Computed values

## ordered Ba₀.₅Sr₀.₅FI (space group P2₁/m), (010)-oriented surface, 9.1 Å film
DFT-PBE results
electron affinity (EA): 1.70 eV